Simulation summary

Task: estimate the GGA-PBEsol result for W10AgAu (C2/m).
Answer: compression modulus 286 GPa

Task: estimate the HSE result for SrGdO4 (Cm).
Answer: compression modulus 74 GPa

Q: What does GGA-PBEsol give for LaInTe2 (R3m)?
A: The compression modulus is 30 GPa.

Q: What does HSE give for SrAgZnSi2 (I-4m2)?
A: The compression modulus is 71 GPa.